DFT results

| formula | space group | case | functional | remark | result |
|---|---|---|---|---|---|
| monoclinic HfO2 | - | silver substituting for hafnium, charge -2, spin 1/2, about C1 symmetry, nucleus: O with 2 Hf at 1.99 to 2.06 Å and 1 Ag at 2.06 Å, 2.06 Å from the atom with the most spin | r²SCAN on HSE06 geometries | in a test radical the isotropic part was over 25% off the all-electron value | a_iso(¹⁷O) -67.0 MHz; A_dip(¹⁷O) (A∥ = A_iso + 2A_dip) -23.9 MHz |
| α-quartz SiO2 | P3221 | Zr on Si's site next to interstitial K, charge 0, spin 1/2, about C1 symmetry | HSE06 | this charge is never the stable one | spin population summed over all K atoms 0.01 electrons; spin population summed over all O atoms 0.29 electrons; spin population summed over all Si atoms 0.02 electrons; spin population summed over all Zr atoms 0.69 electrons |
| amorphous Ga-Zn oxide (Ga:Zn = 1:2) | - | O atom (of a hydroxyl; neighbours Zn at 1.94 Å (which has 4 O), Zn at 2.05 Å (4 O), Zn at 2.25 Å (3 O); H at 0.969 Å; 0.97 Å from the defect) at interstitial H (charge -1; as a hydroxyl; nearest metals Zn at 2.3 Å, Zn at 2.4 Å, Zn at 2.4 Å, Zn at 2.7 Å and Ga at 2.9 Å) | r2SCAN | not checked against measurements; a learned potential made the glass; it may ionize in a larger cell; metals trap two of the electrons, and in HSE06 such forms are almost never as stable as charge +1; includes a lasting rearrangement of the glass; without the cell's charged background, about 0.2 eV higher per unit of positive charge; with the core hole its sign may differ | initial-state ΔBE(O 1s) vs. the O mean in the defect-free film 0.91 eV; initial-state O 1s core-level binding energy shift relative to the same atom in the defect-free structure 1.51 eV |
| NbAs | I41md | free-standing 2.95 nm thick (001) film, 20 atomic layers, unlike faces with the top one Nb-terminated, with 8.3 H atoms/nm² adsorbed in an ordered layer on the top face, 300 K, current along the less conductive in-plane <100> axis | RPBE on rescaled r²SCAN geometries | not checked against measurements; functionals differ widely on its moments | width-normalized ballistic conductance 7.51 G₀/nm; ballistic conductance per unit area 0.196 ×10¹⁵ S/m²; ratio of ballistic conductance per cross-sectional area to that of the bulk 3.67; bulk-normalized conductivity (CRTA, same τ as bulk) 2.56; ballistic conductance relative to the clean film along the same crystal direction 0.986 |
| ordered In0.5Ga0.5As | - | In knock-on, CuAu-ordered zinc blende, PKA bonded to 4 As, 144-atom supercell, 0 K, recoil along [0.59 -0.24 1], 47° from the nearest bond direction, impact parameter 1.1 Å to the As atom 4.7 Å ahead, single trajectory at E_PKA = 13.1 eV | r²SCAN molecular dynamics | - | Ga–In distance of closest approach in the simulation cell 2.42 angstrom; In–In distance of closest approach in the simulation cell 3.11 angstrom |
| clean, fully strained Si0.5Ge0.5(001)-2×1, lattice-matched in plane to Si (strain −2.0%) | - | reaction Si2H6(g) → Si2H5* + H* (dissociative adsorption; Si2H5 goes to the Ge atom and H to the Si atom) at the two atoms of one dimer (bare Si and bare Ge), A = 2.36 nm² per surface cell | HSE06-D3(BJ)//r²SCAN+rVV10 | r2SCAN+rVV10 missed its lab check on barriers; one random arrangement of the alloy | activation energy from the adsorbed state 0.30 eV; ΔETS with reactants at infinite separation as reference -0.49 eV; reverse barrier 1.84 eV; max(Ej − Ei) over all states i and later states j of the reaction path 0.30 eV |
| IrAl | Pm-3m | vacancy-assisted tungsten migration, occupying the Al lattice site, associated with a missing Al atom | RPBE on r²SCAN geometries | the same calculation in r2SCAN missed its lab check; may not be converged with the cell's size | activation energy of diffusion at a fixed vacancy concentration 2.96 eV |
| amorphous Ga-Zn mixed oxide with a molar Ga-to-Zn ratio of 1:1 | - | O atom (bonded to 2 Ga and 2 Zn; 3.12 Å from the defect) at interstitial H (charge -1; as H on metal; nearest metals Zn at 1.6 Å, Zn at 2.2 Å, Zn at 2.4 Å, Zn at 2.8 Å and Ga at 2.8 Å) | HSE06 on r²SCAN geometries | such values missed their lab check; a learned potential made the glass; usually not the lowest form at this charge; includes a lasting rearrangement of the glass | NQCC C_Q for ¹⁷O -3.55 MHz |
| Bi substituting for Al at the Σ9 (221)[1-10] symmetric tilt grain boundary in fcc Al | - | one Bi atom per 0.48 nm² of boundary, pulled along its normal at 0 K with the lateral lattice held, 80-site bicrystal 5.6 Å across at its narrowest with boundaries 14 Å apart, strain counted from the clean bicrystal's length, tension positive | PBEsol | not fully relaxed; a rearranged structure's, as it has already given way in part | normal stress σ at a strain of 18% 6.2 GPa; normal stress σ at a strain of 21% 5.2 GPa |
| otherwise adsorbate-free InP(110) surface | - | reaction Al(CH3)2* → AlCH3* + CH3* (decomposition of an adsorbed fragment; the group's CH3 moves to a surface In atom that is bonded to its site, and its Al atom bonds to a surface P atom that is two bonds from its site) at two bonded surface atoms (In-CH3 and P-Al(CH3)2), A = 1.47 nm² per surface cell | transition-state theory on rev-vdW-DF2//r²SCAN+rVV10 | r2SCAN+rVV10 missed its lab check on barriers; the surface rearranged as it relaxed | common logarithm of the rate constant in s⁻¹ for going from the path's initial state over the barrier at 400 °C 7.4; common logarithm of the rate constant in s⁻¹ for going from the path's initial state over the barrier at 550 °C 8.4; common logarithm of the rate constant in s⁻¹ for going from the path's initial state over the barrier at 700 °C 9.1 |
| sublimation In2(C8H15N2)2(Et)4(s) → In2(C8H15N2)2(Et)4(g) (C8H15N2 has SMILES CCC(C)N=C1CCC[N-]1) | - | molecular crystal, P21/c symmetry, primitive-cell Z = 2, hypothetical structure with the Al analogue as template | r²SCAN-D4//rev-vdW-DF2 | the same calculation in rev-vdW-DF2 missed its lab check on differences between like compounds; the real compound may be bridged, and far less volatile | static energy of sublimation ΔE_sub, phonons and molecular vibrations excluded 148.2 kJ/mol; estimated sublimation enthalpy ΔH_sub at 298 K (static ΔE_sub − 2RT) 143.3 kJ/mol; D4 dispersion correction to the static sublimation energy 102.1 kJ/mol |
| β-Si3N4(0001) surface with 6.0 NH2/nm² and 6.0 NH/nm² | - | reaction Ta-N-H* + AlCl3 → Ta-N-AlCl2* + HCl (next cycle's ligand exchange; following N-H* + TaCl5 → N-TaCl4* + HCl and then N-TaCl4* + NH3 → N-TaCl3(NH2)* + HCl and then N-TaCl3(NH2)* + NH3 → N-TaCl2(NH2)2* + HCl and then N-TaCl2(NH2)2* + NH3 → N-TaCl(NH2)3* + HCl and then N-TaCl(NH2)3* + NH3 → N-Ta(NH2)4* + HCl; the grafted Ta is bonded to one NH of the surface), in-plane supercell area of 1.50 nm² | transition-state theory on HSE06-D3(BJ)//r²SCAN+rVV10 with a ωB97M-V cluster correction | r2SCAN+rVV10 missed its lab check on barriers; a higher saddle may lie on the way; a lower path may exist; the products lie above the transition state | log10(k/s⁻¹) for barrier crossing from an intermediate at 100 °C -6.4; log10(k/s⁻¹) for barrier crossing from an intermediate at 200 °C -2.3; log10(k/s⁻¹) for barrier crossing from an intermediate at 300 °C 0.3; log10(k/s⁻¹) for barrier crossing from an intermediate at 400 °C 2.2 |
| InGaZnO4 | P2/m | Co on Ga's site, Ga and Zn ordered in rows, charge -1, spin 3/2, about Cs symmetry, nucleus: Co with 5 O at 2.00 to 2.26 Å, part of the defect and with the most spin | DD-PBE0 on HSE06 geometries | not checked against measurements | ⁵⁹Co NQCC -58.9 MHz |
| Ga2O3 with an amorphous structure | - | Ga atom (bonded to 6 O at 1.91 to 2.10 Å), pristine structure from quench run 5 | LAK on r²SCAN geometries | such values missed their lab check; a learned potential made the glass | ⁷¹Ga NMR quadrupolar coupling parameter C_Q 8.5 MHz |
| interstitially incorporated W in amorphous Al3O3N | - | in charge state +1, EF = (E_VBM + E_CBM)/2, averaged over the most favourable site per cell | r2SCAN | not checked against measurements; a learned potential made the glass | solution energy relative to bulk W 4.82 eV; solution energy relative to a free tungsten atom -3.11 eV |
| a regular O atom near the interface of HfO2 on Si(001) | - | 0.1 Å into the amorphous HfO2 from interface 2, the lower (001) face of Si against HfO2, total charge +1, reaction: H in a bond of the channel → H on the interface's O | r²SCAN + transition-state theory with a kT/h prefactor | one path at one site in one model; an end point may not be fully relaxed; more than one step, with one saddle converged; not checked against measurements | decadic logarithm of the forward rate constant in 1/s, corrected for zero-point energy, at 125 °C -4.9; decadic logarithm of the forward rate constant in 1/s, corrected for zero-point energy, at 400 °C 2.6 |